Fe1 Nb5 (C2/m, no. 12)
functional: r2SCAN
longitudinal speed of sound in a polycrystal: 5.104 km/s
transverse speed of sound in a polycrystal: 2.198 km/s
elastic Debye temperature: 287.9 K

SrNiCu2Ga4 (R-3m), (10-10) surface, 3.6 Å film
functional: AM05
calculated band gap: 0.00 eV

Ir2 La1 Zr2 (I4/mmm, no. 139)
functional: HSEsol
density of states within about 0.4 eV of the Fermi level: 0.641 states/eV per atom

Co1 Cu3 Ni3(11-20) surface (R3m, no. 160), d_slab = 6.2 Å
functional: PBEsol
mean distance to the nearest neighbour: 2.384 Å
distance between the film's outermost nuclei: 4.939 Å
shortest distance between two atoms: 2.294 Å

Mo1 S4 Ta1 (P-6m2, no. 187), Sb on the S site (next to 3 Mo), site fraction 1/16
functional: vdW-DF-cx
density of states within about 0.4 eV of the Fermi level: 0.523 states/eV per atom

ordered NbMo0.5W0.5Se4 (Pm, no. 6)
functional: r2SCAN+D3(BJ)
mean distance from Nb to its 6 nearest neighbours: 2.579 Å

Cr2 V3 W6, thin film exposing the (110) face, approximately 8 Å thick, indexed in the ordered unit cell, with Fe on the outermost Cr sites
functional: r2SCAN
remark: doubtful
work function: 4.61 eV

Co3 Ir2 Pt1 Ti2 (C2/m, no. 12)
functional: PBEsol
longitudinal speed of sound in a polycrystal: 5.923 km/s
transverse speed of sound in a polycrystal: 3.387 km/s
elastic Debye temperature: 478.5 K